First-principles data

- ordered In₀.₅Al₀.₅F₃ (R3̄), (011̄2) face, against: InP: band alignment (HSE06, as a correction to r²SCAN+rVV10) barrier for electrons from InP by HSE06 at the most stable face -0.50 eV, barrier for holes from InP by HSE06 at the most stable face 6.83 eV, limiting barrier from InP by HSE06 -0.50 eV
- LiInF₄ (Pbcn), (010) face, against: InP: band alignment (HSE06, as a correction to r²SCAN+rVV10) barrier for electrons from InP by HSE06 at the most stable face 0.22 eV, barrier for holes from InP by HSE06 at the most stable face 5.05 eV, limiting barrier from InP by HSE06 0.22 eV